Computed values

Ba4ZrTiSn2O12 [I4/mmm] / PBE (remark: doubtful) / hole mass (harmonic mean over directions) 1.421 m_e
Cs3KSe6 [Cm] / PBE / hole mass (harmonic mean over directions) 2.229 m_e / shear modulus (Hill average) 5.56 GPa / Young's modulus (Hill average) 13.96 GPa / highest zone-centre vibration of the computed cell 238.4 cm⁻¹ / energy of mixing from Cs2Se3 and K2Se3 in the Cmc21 structure 13.00 meV/atom / Poisson's ratio (Hill average) 0.256
Al4P3N [P-43m] / PBEsol / hole mass (harmonic mean over directions) 0.398 m_e / shear modulus (Hill average) 54.90 GPa / Young's modulus (Hill average) 140.1 GPa / highest zone-centre vibration of the computed cell 517.2 cm⁻¹ / energy of mixing from AlN and AlP in the F-43m structure 168.6 meV/atom / Poisson's ratio (Hill average) 0.276
lithium barium fluoride (LiBaF3) [Pm-3m] / r²SCAN (remark: doubtful) / hole mass (harmonic mean over directions) 1.906 m_e
Bi3SbSeTe5 [Cm], sheet, 3 layers / optB88-vdW / hole mass (harmonic mean over directions) 0.510 m_e
SnGeSe2 [Pmc21], ultrathin sheet, 1 layer thick / SCAN / hole mass (harmonic mean over directions) 0.199 m_e
CdZn4S5 [R3m] / PBEsol / hole mass (harmonic mean over directions) 0.518 m_e / shear modulus (Hill average) 29.14 GPa / Young's modulus (Hill average) 77.24 GPa / elastic constant C11 113.1 GPa / elastic constant C12 55.82 GPa
KTl2Bi3S6 [C2/m] / r²SCAN / hole mass (harmonic mean over directions) 0.528 m_e / highest zone-centre vibration of the computed cell 247.0 cm⁻¹ / energy of mixing from TlBiS2 and KBiS2 in the R-3m structure -1.166 meV/atom